First-principles data

r2SCAN gives Ca4HfN4 (P-1, No. 2) a splitting of the top two valence bands of 0.07 eV.
r2SCAN+rVV10 gives Ba3BiAs (P21/c) a splitting of the top two valence bands of 0.00 eV.
r2SCAN+rVV10 gives Cs3ClF2 (P-3m1, No. 164) a splitting of the top two valence bands of 0.00 eV.
r2SCAN predicts that HfFeRuGe (F-43m, No. 216) has a splitting of the top two valence bands of 0.00 eV.